Rh2ZnIn5 [P4_2/m], neutral interstitial carbon atom (C_i), calculated in a cell of 32 atoms by HISS => N(E) within ~0.4 eV of E_F 0.216 states/eV per atom